Calculated properties

We ran r2SCAN + SOC on LaAg(CO3)2 (C2/c) and found that its valence spin splitting is 0.00 meV, its valence spin splitting coefficient α is 0.00 eV Å, its conduction spin splitting is 0.00 meV and its conduction spin splitting coefficient α is 0.00 eV Å.
When CsTl2AgCl4 (cesium thallium silver chloride) (Cmcm) is calculated with r2SCAN + SOC, the valence spin splitting is 0.00 meV, the valence spin splitting coefficient α is 0.00 eV Å, the conduction spin splitting is 0.00 meV and the conduction spin splitting coefficient α is 0.00 eV Å.
We ran r2SCAN + SOC on Tc2O7 (technetium oxide) (Pbca) and found that its valence spin splitting is 0.00 meV, its valence spin splitting coefficient α is 0.00 eV Å, its conduction spin splitting is 0.00 meV and its conduction spin splitting coefficient α is 0.00 eV Å.
When CaO (calcium oxide) (P63/mmc) is calculated with r2SCAN + SOC, the valence spin splitting is 0.00 meV, the valence spin splitting coefficient α is 0.00 eV Å, the conduction spin splitting is 0.00 meV and the conduction spin splitting coefficient α is 0.00 eV Å.